DFT results

Task: estimate the optB88-vdW result for InTiGePSe6 (space group #146).
Answer: heat of formation -0.47 eV/atom

Q: What does Boltzmann equation in r2SCAN give for Zn3NF3 (space group #221) (temperature: 300)?
A: The avg. lattice thermal conductivity (LTC) at 300 K with the r2SCAN meta-GGA is 5.8 W/(m K), the smallest principal value of the lattice thermal conductivity tensor at 300 K from the Boltzmann transport equation with r²SCAN is 5.76 W/(m K), the κph anisotropy ratio (max/min, 300 K, r2SCAN-BTE) is 1.00, the average phonon linewidth-to-frequency ratio at 300 K from the Boltzmann transport equation with r2SCAN is 5.55 % and the wave-like tunneling fraction of the lattice thermal conductivity at 300 K from the Boltzmann transport equation with r2SCAN is 10.72 %.